{"formula": "copper cadmium germanium sulfide", "sg": "#39", "xc": "hybrid DFT (HSE06)", "formation enthalpy [eV atom⁻¹]": -0.5}
{"formula": "TiMnSe4 (titanium manganese selenide)", "sg": "#10", "xc": "rev-vdW-DF2", "density of states within about 0.2 eV of the Fermi energy [states/eV per atom]": 0.402, "spin polarization P close to the Fermi level [%]": -30.35, "highest spin magnetic moment among all atomic sites [μ_B]": 2.669}
{"formula": "Pt-Cu-Al compound PtCu3Al6", "sg": "#156", "xc": "AM05", "calculated electronic band gap [eV]": 0.0}
{"formula": "Pt-In compound PtIn7", "sg": "#225", "xc": "DFT (r2SCAN)", "formation enthalpy [eV atom⁻¹]": 0.0}
{"formula": "NaAgSe (sodium silver selenide)", "sg": "#67", "xc": "DFT-PBEsol", "formation enthalpy [eV atom⁻¹]": -0.5}
{"formula": "MgHgSn2O6", "sg": "R3", "xc": "DD-RSH-CAM", "calculated Eg^dir [eV]": 3.663}
{"formula": "Zr-Ta-V compound ZrTaV4", "sg": "#24", "xc": "MS-B86bl", "remark": "doubtful: it includes the strain energy of another functional's geometry", "energy relative to the Pmma ordering [meV/atom]": 0.885}
{"formula": "Y-Zn-In compound Y4Zn3In", "sg": "#166", "case": "(11-20) plane strained biaxially by -1%", "xc": "DFT (r2SCAN)", "density of states within about 0.2 eV of the Fermi energy [states/eV per atom]": 0.777, "strain energy Es [meV/atom]": 2.252, "average in-plane stress (tensile positive) [GPa]": -1.439}